According to DFT-PBEsol, SnSi7 (space group Amm2, no. 38) has a V/N of 21.6 Å³/atom. At the hybrid DFT (HSE06) level, PdNiGaAl (space group P4mm) shows a formation enthalpy of -0.74 eV per atom. In experiments on unstrained CdIn2S4 (Fd-3m), the electron mass is 0.18 m_e. At the DFT (LDA) level, CdIn2S4 (space group I-4, no. 82) (constrained to the CdGa2S4 lattice) shows an electron band mass of 0.14 mₑ. According to sX-LDA, SrAgCu2 (space group R-3m, no. 166) has a DOS within ~0.2 eV of E_F of 0.332 states/eV per atom and an average Fermi velocity of 8.006 10⁵ m/s. According to DFT-PBEsol, Ru5PtAl6 (space group C2/m, no. 12) (remark: doubtful: it relaxed to a cell whose proportions differ from the given one's by over 8%) has a DOS within ~0.4 eV of E_F of 0.631 states/eV per atom, a Hill shear modulus of 115.8 GPa, a Hill-averaged Young's modulus of 295.5 GPa, a Γ-point frequency of the computational cell's topmost phonon branch of 358.0 1/cm, a mixing energy relative to RuAl and PtAl in the Pm-3m structure of -66.06 meV atom⁻¹ and a Voigt-Reuss-Hill Poisson ratio ν_VRH of 0.276. At the EAM (force field) level, CoPdNi2 (space group R3m) shows a compression modulus of 151 GPa. At the r2SCAN+SOC level, Hf3MoN4 (space group I4/mmm) shows a DOS within ~0.2 eV of E_F of 0.490 states/eV per atom. According to DFT-PBEsol, Mg2BeBN3 (space group P63/mmc, no. 194) has a formation enthalpy of -0.88 eV per atom. According to hybrid DFT (HSE06), Rb2LiBi (space group Cmcm) has a density of 3.857 g/cc, an average nearest-neighbor distance ⟨d_NN⟩ of 3.272 Å, a unit-cell edge length a of 11.26 Å, a b-axis length of 8.927 Å, a c of 6.628 Å and an average nearest-neighbor distance at the 2-coordinate Li site of 2.752 Å. According to DFT (r2SCAN), K3ClBr2 (space group P-3m1, no. 164) (1.5 GPa) (remark: without LO-TO splitting) has a highest phonon wavenumber at q = 0 (without LO–TO splitting) of 185 1/cm. According to hybrid DFT (HSE06), BaCaMgTe3 (space group Cmcm, no. 63) ((100) in-plane biaxial strain of +1.5%) has a calculated E_gap of 2.33 eV. According to DFT-PBEsol, Pb3Zn2SeSTe3 (space group Cm) has an average distance from S to its 2 nearest neighbors of 2.330 Å and an average distance from Se to its 2 nearest neighbors of 2.433 Å.